Simulation summary

1. Hf₂Au₃Cu, thin film exposing the (110) face, approximately 7 Å thick, with Hg on the outermost Au sites: DFT-r2SCAN density of states within about 0.2 eV of the Fermi energy 0.435 states/eV per atom
2. Hf3Pd2NiGaAl2 in Amm2, (010) surface, 12.2 Å film: DFT-HSE06 computed electronic band gap 0.00 eV